First-principles data

rutile SnO2 (space group P42/mnm, tetragonal), Mo dopant on a Sn site, charge +1, spin 1/2, about D2h symmetry, nucleus: Sn with 6 O at 2.06 to 2.11 Å, 3.73 Å from the atom with the most spin, mean of 4 alike | r2SCAN on HSE06 geometries (remark: the isotropic part lacks core polarization) | ¹¹⁹Sn isotropic hyperfine parameter -165 MHz | A_dip(¹¹⁹Sn) (A∥ = A_iso + 2A_dip) -5.23 MHz